First-principles data

crystal  symmetry  system  functional  remark  specific surface energy [J m⁻²]
tetragonal Ba-La-Rh compound Ba$_2$LaRh (100)  #129  12.3 Å film  hybrid DFT (HSE06)  doubtful: it includes the strain energy of another functional's geometry  0.54
orthorhombic ordered CdS$_{0.6}$Se$_{0.4}$ (010)  #44  10.5 Å film  DFT (PBEsol)  -  0.36